Computed values

| crystal | space group | system | theory | remark | result |
|---|---|---|---|---|---|
| luzonite Ga3AlAs4 | No. 215 | Mg at the Ga position, in the growth limit that most favours this defect | r²SCAN with HSE06 band edges | - | charge-state 0 formation energy (EF at the VB maximum) 1.12 eV; charge-state -1 formation energy (EF at the VB maximum) 1.16 eV |
| double perovskite Ba2InTaO6 | - | Ta vacancy defect, in the growth limit that most favours this defect | r²SCAN with HSE06 band edges | further charges may be stable | charge-state -4 formation energy (EF at the VB maximum) 14.56 eV; charge-state -5 formation energy (EF at the VB maximum) 16.68 eV |
| lime (CaO) | - | interstitial H, in the growth limit that most favours this defect | r²SCAN with HSE06 band edges | - | charge-state +1 formation energy (EF at the VB maximum) -0.94 eV; charge-state 0 formation energy (EF at the VB maximum) 3.54 eV; charge-state -1 formation energy (EF at the VB maximum) 6.34 eV |
| Y(CN2)F | No. 11 | F self-interstitial, in equilibrium with the host's decomposition products | r²SCAN with HSE06 band edges | further charges may be stable | charge-state 0 formation energy (EF at the VB maximum) 3.80 eV; charge-state -1 formation energy (EF at the VB maximum) 4.95 eV |